Computed values

BaIr₄Ge₆(001) (I4̄2m), thickness t = 9.0 Å
functional: r2SCAN-L
density of states within about 0.2 eV of the Fermi level: 0.442 states/eV per atom

Au2Cu3 (R-3m)
functional: OFR2
density of states within about 0.2 eV of the Fermi level: 0.295 states/eV per atom

Hf₃Fe₂Cu(110) (P4/mmm), thickness t = 6.6 Å
functional: hybrid DFT (HSE06)
density of states within about 0.2 eV of the Fermi level: 0.596 states/eV per atom

Mo₃Cr (P4/mmm)
functional: DFT (PBEsol)
remark: doubtful
density of states within about 0.2 eV of the Fermi level: 0.609 states/eV per atom